Simulation summary

At the rev-vdW-DF2 level, Ti(CH3) adsorbed on Si/Ti-terminated C54-TiSi2(131) (axes a < b < c) shows a shortest bond from adsorbate Ti to surface Si of 2.46 Å, a shortest bond from adsorbate Ti to surface Ti of 2.76 Å, a shortest bond from adsorbate C to surface Ti of 2.32 Å, a Ti-C bond length within the adsorbate of 2.17 Å and a longest C-H bond length within the adsorbate of 1.12 Å.